amorphous Ga-Zn-O with Ga:Zn = 1:2, O atom (bonded to 1 Ga and 2 Zn; 2.76 Å from the defect) at an O vacancy (charge 0; the missing O was bonded to 1 Ga and 2 Zn; nearest metals Ga at 1.5 Å, Zn at 1.5 Å, Zn at 1.9 Å, Ga at 3.0 Å and Zn at 3.3 Å) by HSE06 on r2SCAN geometries (remark: such values missed their lab check; a learned potential made the glass; the sign means little, as η is near 1) -> quadrupole coupling C_Q of ¹⁷O 4.09 MHz
MFM capacitor at 0 V (ferroelectric: Pca21 Hf₀.₅Zr₀.₅O₂ (001), both electrodes: Si-terminated CoSi₂ (001)), 8 cation planes thick, ordered alloy, fluorite-type CoSi2 strained to fit the film, abrupt single-domain model, polarization counted from cubic fluorite, with 1/2 F added for each outermost cation at its top interface, polarized away from the top interface by TASK on r2SCAN+rVV10 geometries (remark: not checked against measurements; the electrode is strained by up to 5.1%; an electrode reconstructed) -> out-of-plane electric field in the film (negative if it opposes the polarization) 0.0 MV/cm
m-hafnium oxide, sodium-for-hafnium substitution, charge -3, C1 symmetry, atom: the defect's Na, with 7 O as neighbours by r2SCAN -> on-site force constant (stiffest axis, with all other atoms held) 7.30 eV/Å², on-site force constant (middle axis, with all other atoms held) 6.73 eV/Å², on-site force constant (softest axis, with all other atoms held) 5.29 eV/Å²
a 4-layer stack of GaSe in AbbA BaaB AbbA BaaB stacking, sites lettered from the bottom, anions in capitals by rev-vdW-DF2 (remark: not checked against measurements; sensitive to the choice of valence shells) -> interlayer binding energy (per interface) 15.48 meV/Å²
bare beta-Ga₂O₃(010), reaction Ga* + Hdmae(g) → Ga(dmae)* + H* (on O) (dmae = 2-dimethylaminoethoxide) at a top Ga atom (originally bonded to 3 O), 1.37 nm² surface cell by RPBE//r2SCAN+rVV10 (remark: not checked against measurements; the surface is metastable, as it has a lower form) -> reaction energy of the ligand's uptake -2.27 eV
interstitial O in amorphous InGaZnO4 (cooled at 3 K/ps), at a site where it rests at charge 0 as a peroxide ion, with O bonded to Zn at 2.08 Å, Ga at 2.20 Å, Zn at 2.21 Å, and O bonded to Ga at 1.93 Å, In at 2.20 Å by HISS (remark: a learned potential made the glass; not checked against measurements, and a related check on crystals missed; one site in one model; includes a lasting rearrangement of the glass) -> transition level below conduction band (0/-2) 1.44 eV, transition level above valence band (0/-2) 1.95 eV
amorphous oxide with a metal composition of In:Ga:Zn = 3:1:1, O atom (bonded to 3 In; 2.80 Å from the defect) at an O vacancy (charge +2; the missing O was bonded to 4 In; nearest metals In at 2.2 Å, In at 2.4 Å, In at 2.5 Å, In at 2.8 Å and Zn at 3.3 Å) by r2SCAN (remark: such values missed their lab check; a learned potential made the glass; includes a lasting rearrangement of the glass) -> quadrupole coupling C_Q of ¹⁷O 4.76 MHz, field-gradient asymmetry η 0.38
wurtzite aluminum nitride (space group No. 186), beryllium-for-aluminum substitution by DD-RSH-CAM -> distance from the Be atom to its nearest neighbour, N (charge +1) 1.66 Å, displacement of the Be atom from the lattice site (charge +1) 0.53 Å
Sn_In near the a-HfO₂/a-In₃GaZn₂O₈ interface, 0.9 Å into the amorphous In3GaZn2O8 from interface 2, at a site bonded to 6 O, Fermi level at the VBM of amorphous In3GaZn2O8, against grey Sn and tetragonal In by r2SCAN (remark: one site in one model; not checked against measurements) -> formation energy (charge +1) -1.15 eV
Ru₂Al₃ (space group No. 139), osmium-for-ruthenium substitution by r2SCAN (remark: not checked against measurements) -> solution energy (against bulk Os and bulk Ru) 0.52 eV
amorphous In-Ga-O with In:Ga = 3:1, O atom (neighbours Ga at 1.81 Å (which has 4 O), In at 2.19 Å (5 O), In at 2.37 Å (7 O); 2.48 Å from the defect) at an O vacancy holding two H (charge 0; as two H on metals; the missing O was bonded to 2 In and 2 Ga; nearest metals Ga at 1.8 Å, In at 2.3 Å, Ga at 2.5 Å, In at 2.6 Å and Ga at 3.5 Å) by r2SCAN ΔSCF (remark: not checked against measurements; a learned potential made the glass) -> core-level O 1s binding-energy shift (relative to its element's mean in the defect-free film) -0.57 eV
Cl at the Σ19 (331)[1-10] symmetric tilt grain boundary in fcc Cu, substituting for Cu, 3.59 solute atoms per nm² by PBEsol + Landauer transport (remark: the same calculation in r2SCAN missed its lab check on pure metals' clean boundaries; the solute changed the boundary's structure; may not be converged) -> specific resistance added to the clean boundary's 0.286 fΩ m², specific resistance 0.538 fΩ m², mean electron reflection probability 38.4 %, Landauer conductance per area 0.7134 ×10¹⁵ S/m²
gas-phase abstraction Pt(MeCp)(CH3)3 + O → Pt(MeCp)(CH2)(CH3)2 + OH by ωB97X-D3(BJ) -> activation entropy at 298 K and 1 bar (from separated reactants, triplet path) -127.3 J/(mol K), zero-point contribution to the activation enthalpy (from separated reactants, triplet path) -12.0 kJ/mol
Nb6 cluster adsorbed on monolayer WS₂, minimum-energy configuration found, non-reacted with the surface by PBEsol (remark: the same calculation in r2SCAN+rVV10 missed its lab check) -> energy per atom relative to the bulk metal 2.26 eV, energy to split into adsorbed clusters of 4 and 2 atoms 4.37 eV, energy to split into adsorbed clusters of 3 and 3 atoms 3.92 eV
short-circuited TaN(111)/Hf₀.₅Zr₀.₅O₂(001)/TaN(111) capacitor with a polar Pca2_1 film and Ta-terminated electrodes, 8 cation planes thick, ordered alloy, rock-salt TaN strained to fit the film, abrupt single-domain model, polarization counted from cubic fluorite, with 1 O removed for each outermost cation at its top interface, polarized toward the top interface by LDA on r2SCAN+rVV10 geometries (remark: the same calculation in HSE06 missed its lab check; an electrode reconstructed) -> electron barrier (interface that the polarization points away from) 0.72 eV, electron barrier (interface that the polarization points toward) 0.40 eV, hole barrier (interface that the polarization points away from) 3.25 eV, hole barrier (interface that the polarization points toward) 3.57 eV
gaseous CF2ClBr, name: bromochlorodifluoromethane by binary-encounter-Bethe (BEB) theory on G0W0 levels//ωB97X-D3(BJ) (remark: not checked against measurements) -> total electron-impact ionization cross section at 100 eV 10.6 Å², total electron-impact ionization cross section at 200 eV 8.73 Å², total electron-impact ionization cross section at 500 eV 5.31 Å², total electron-impact ionization cross section at 1000 eV 3.27 Å²